DFT results

According to DFT (PBE), Sm4V4Pd8C (P4/mmm) has a lattice constant a of 4.156 angstrom and a lattice constant c of 17.84 angstrom.

According to PBE+D3(BJ), CdSnS3 (R3m) has a lattice constant a of 3.844 angstrom, a lattice constant c of 25.30 angstrom, a density ρ of 5.037 g/cm³, an average nearest-neighbor distance of 2.565 angstrom, a shortest S nearest-neighbour distance of 2.458 angstrom and a longest S bond length in the first coordination shell of 3.054 angstrom.